Simulation summary

BaSrLu$_2$Se$_6$ (Cm); r²SCAN; ρ 5.540 g/cm3; average distance from each atom to its closest neighbor 2.732 Å; unit-cell edge length a 14.94 Å; cell length b 5.539 Å; lattice parameter c 7.892 Å; lattice parameter β (conventional cell) 105.7 °
MgCd3Te3S (Cm); PET-MAD-S 1.6 (machine-learned potential); G$_{Hill}$ 14.48 GPa; aggregate Young's modulus Y (VRH) 38.95 GPa; maximum zone-centre phonon frequency ω$_{max}$ of the modelled cell 316.5 cm⁻¹; mixing energy relative to MgCd$_3$Te$_4$ and MgCd$_3$S$_4$ in the I$\bar{4}$2m structure 19.46 meV per atom; ν (Hill average) 0.345; v$_L$ (polycrystal) 3.482 km s⁻¹
ZrCoZn (Cmcm); HSE; V/N 15.2 Å³ per atom
In$_2$S$_2$Te (I4$_1$md); r²SCAN; ΔH$_f$ -0.66 eV per atom
In$_2$PAs (R3m); SCAN0; computed E$_g$ (direct) 1.508 eV
Ba$_4$AgZn (P4/mmm); GGA-PBEsol; basal-plane ρλ 15.99 10⁻¹⁶ Ω m²; c-axis resistivity scaling figure of merit (ρ$_{0λ}$) 29.50 10⁻¹⁶ Ω m²; ν (Hill average) 0.236; v$_L$ (polycrystal) 2.466 km s⁻¹; polycrystalline transverse sound velocity 1.451 km s⁻¹; Debye temperature from elastic wave velocities 139.7 K
Sb$_4$Te$_4$Se$_3$S (P1); PET-OMAD-S+D3(BJ) (machine-learned potential); V/N 26.2 Å³ per atom
In$_2$GaAl$_3$As$_6$ (P31m); DSH; computed E$_g$ (direct) 1.772 eV
scandium rhodium copper boride ScRh2CuB (P4/mmm, no. 123); PET-MAD-S 1.6 (machine-learned potential); V/N 13.4 Å³ per atom
InBSb2 (P-4m2); PET-MAD-S 1.6 (machine-learned potential); V/N 25.5 Å³ per atom
MgLuPdAg (F$\bar{4}$3m); LDA; V/N 18.0 Å³ per atom
Cd$_2$PbS$_2$Te (P3m1); rSCAN; orientationally averaged effective hole mass (harmonic average) 0.343 mₑ
SrCa$_2$Cu (P4mm); GGA-PBEsol; Debye temperature from elastic wave velocities 214.4 K
Y2S (P63mc), on the lattice of Sc2S; r²SCAN; density of states N(E) averaged over approximately E$_F$ ± 0.2 eV 0.545 states/eV per atom; Drude plasma energy ħω_p averaged over directions 2.246 eV; Drude plasma frequency for light polarized in the basal plane 2.387 eV; Drude plasma energy ħω_p along the c axis 1.935 eV; orientationally averaged ρλ figure of merit 31.06 10⁻¹⁶ Ω m²; basal-plane ρλ 27.44 10⁻¹⁶ Ω m²
Lu$_2$CS (P6$_3$/mmc); GGA-PBEsol (remark: without LO-TO splitting); highest phonon wavenumber at q = 0 (without LO–TO splitting) 555 cm⁻¹
AsSeI (P2$_1$/m); MACE-MPA-0+D3(BJ) (machine-learned potential) (remark: without LO-TO splitting); highest phonon wavenumber at q = 0 (without LO–TO splitting) 252 cm⁻¹
AgCuSb (F$\bar{4}$3m); LDA; V/N 19.3 Å³ per atom
Ag2ZnPbTe4 (I-42m), at 3 GPa; MACE-MPA-0 (machine-learned potential); V/N 31.6 Å³ per atom
MgCdSn$_2$As$_4$ (I$\bar{4}$); r²SCAN; unit-cell edge length a 6.118 Å; lattice parameter c 11.97 Å; ρ 4.996 g/cm3; average distance from each atom to its closest neighbor 2.624 Å
GeSSe (P2$_1$/m); r2SCAN+rVV10; V/N 21.5 Å³ per atom
In$_4$GaPSb$_4$ (R3m); rMS-RPBEl; ΔH$_f$ -0.10 eV per atom
TiHfSSe3 (P3m1); MACE-MPA-0 (machine-learned potential) (remark: doubtful: it includes the strain energy of another functional's geometry); ΔH$_f$ -1.28 eV per atom
LuTiNO$_2$ (I2$_1$2$_1$2$_1$), on the lattice of LaTiNO2; HISS; computed E$_g$ (direct) 3.302 eV
CoSnGe (F-43m); PBEsol+DMFT; computed bandgap energy 0.00 eV
PdZn$_7$ (Fm$\bar{3}$m); r²SCAN; V/N 13.9 Å³ per atom
KAuO2 (C2/m); GGA-PBEsol; softest optical mode frequency at q = 0 (negative if unstable) 91.78 cm⁻¹; mean high-frequency relative permittivity 4.205; strong-absorption onset (α = 10 μm⁻¹) 3.447 eV; reflectance at 589 nm 17.25 %; 589 nm refractive index 2.420; 589 nm extinction coefficient 0.026
Sr$_3$Al$_2$As$_3$P (C2), -1.2% uniaxial strain along [100]; r²SCAN; softest optical mode frequency at q = 0 (negative if unstable) 58.44 cm⁻¹
Sr$_2$Se$_3$ (I4$_1$md); r²SCAN; orientationally averaged effective hole mass (harmonic average) 0.851 mₑ
Hf2Zr2CN3 (Pmmm); GGA-PBEsol (remark: without LO-TO splitting); highest phonon wavenumber at q = 0 (without LO–TO splitting) 602 cm⁻¹
SrCa$_3$N$_2$F$_2$ (R$\bar{3}$m); GGA-PBEsol; computed bandgap energy 1.67 eV
Zr3TiZn2N2 (Pm); optPBE-vdW; density of states N(E) averaged over approximately E$_F$ ± 0.4 eV 0.524 states/eV per atom; mixing energy relative to Ti$_2$ZnN and Zr$_2$ZnN in the R$\bar{3}$m structure 15.79 meV per atom
Na2Mg2SbP (P4/nmm), 2 + 2 superlattice; PET-OMat-S (machine-learned potential); B$_0$ 32 GPa